Al4CuPt in P4/mmm, No. 123 / PBEsol / density of states within about 0.2 eV of the Fermi level 0.343 states/eV per atom
aluminum, (0001) film, about 12 Å thick / LDA (remark: doubtful) / density of states within about 0.2 eV of the Fermi level 0.488 states/eV per atom